quartz (silica) (P3221), Li–Ge complex (Li(i)–Ge(Si)), spin-1/2 center with charge 0 and roughly C1 symmetry
functional: hybrid DFT (HSE06)
remark: this charge is never the stable one
total net spin on germanium atoms: 0.47 electrons
total net spin on lithium atoms: 0.00 electrons
total net spin on oxygen atoms: 0.52 electrons
total net spin on silicon atoms: 0.01 electrons

diamond-cubic Ge (Fd-3m), In on Ge's site next to S on Ge's site, at the measured lattice, charge 0, spin 1/2, about C3v symmetry
functional: PBEsol on HSE06 geometries
remark: the cell is far too small for this state; sensitive to the k-mesh
total net spin on germanium atoms: 0.94 electrons
total net spin on indium atoms: 0.01 electrons
total net spin on sulfur atoms: 0.05 electrons

cubic yttrium oxide (Ia-3), O–Ge complex (O(i)–Ge(Y)), +2 charge state, spin-1/2, at the Y site with 6 O neighbors at an average distance of 2.28 Å, near-C1 symmetry
functional: DD-PBE0 on HSE06 geometries
total net spin on germanium atoms: 0.00 electrons
total net spin on oxygen atoms: 1.03 electrons
total net spin on yttrium atoms: -0.02 electrons

rutile germanium dioxide (P42/mnm), Rh atom occupying a Ge lattice site (Rh(Ge)), charge 0, spin 1/2, about D2h symmetry
functional: DD-PBE0 on HSE06 geometries
total net spin on germanium atoms: -0.01 electrons
total net spin on oxygen atoms: 0.31 electrons
total net spin on rhodium atoms: 0.69 electrons